Calculated properties

## 3C-SiC in F-43m
PBEsol results
mean lattice thermal conductivity at 300 K: 472.5 W/(m K)
mean lattice thermal conductivity at 300 K with a single isotope of each element: 552.9 W/(m K)
observed: thermal conductivity = 4.9 W/(cm K) (β)